Calculated properties

## zirconium cobalt phosphide Zr₄CoP (P4/mcc)
r2SCAN meta-GGA results
R(450 nm): 52 %
R(550 nm): 55 %
R(633 nm): 55 %
R(650 nm): 56 %

## calcium rhodium platinum boride CaRhPt₂B (P4/mmm)
r2SCAN meta-GGA results
R(450 nm): 60 %
R(550 nm): 61 %
R(633 nm): 59 %
R(650 nm): 59 %

## Sn₆As₂TeSe₃ (C2/m)
r2SCAN+rVV10 results
R(450 nm): 67 %
R(550 nm): 71 %
R(633 nm): 71 %
R(650 nm): 70 %

## intermetallic Y₃AuIn₂ (P4/mmm)
r2SCAN meta-GGA results
R(450 nm): 56 %
R(550 nm): 54 %
R(633 nm): 55 %
R(650 nm): 56 %

## intermetallic BaMgSn₃ (I4mm)
r2SCAN meta-GGA results
R(450 nm): 58 %
R(550 nm): 55 %
R(633 nm): 53 %
R(650 nm): 53 %

## Sc2Ru5InSi2 (P4/mbm)
r2SCAN meta-GGA results
R(450 nm): 49 %
R(550 nm): 47 %
R(633 nm): 43 %
R(650 nm): 43 %

## ScTiGa2 (P4/mmm)
r2SCAN meta-GGA results
R(450 nm): 47 %
R(550 nm): 49 %
R(633 nm): 50 %
R(650 nm): 50 %

## RuSb₂Te (Immm)
r2SCAN+rVV10 results
R(450 nm): 51 %
R(550 nm): 51 %
R(633 nm): 49 %
R(650 nm): 49 %

## La3Au4Si2 (C2/m)
r2SCAN meta-GGA results
R(450 nm): 40 %
R(550 nm): 47 %
R(633 nm): 54 %
R(650 nm): 55 %

## intermetallic ZrRh₂Zn (P4/mmm)
r2SCAN meta-GGA results
R(450 nm): 45 %
R(550 nm): 50 %
R(633 nm): 54 %
R(650 nm): 54 %

## intermetallic Pd₂Pt₈Al (Immm)
r2SCAN meta-GGA results
R(450 nm): 65 %
R(550 nm): 71 %
R(633 nm): 73 %
R(650 nm): 74 %

## intermetallic CoNiPt₂ (Cmmm)
r2SCAN meta-GGA results
R(450 nm): 62 %
R(550 nm): 63 %
R(633 nm): 66 %
R(650 nm): 66 %

## La7GaBi2N2 (I4/mmm)
r2SCAN+rVV10 results
R(450 nm): 38 %
R(550 nm): 35 %
R(633 nm): 41 %
R(650 nm): 43 %

## lanthanum rhodium germanide La₂RhGe₂ (C2/m)
r2SCAN meta-GGA results
R(450 nm): 43 %
R(550 nm): 44 %
R(633 nm): 47 %
R(650 nm): 47 %

## intermetallic BaNiAl₄ (Cmcm)
r2SCAN meta-GGA results
R(450 nm): 58 %
R(550 nm): 61 %
R(633 nm): 61 %
R(650 nm): 61 %

## Ag4Au5Sn (P4/mmm)
r2SCAN meta-GGA results
R(450 nm): 64 %
R(550 nm): 74 %
R(633 nm): 79 %
R(650 nm): 80 %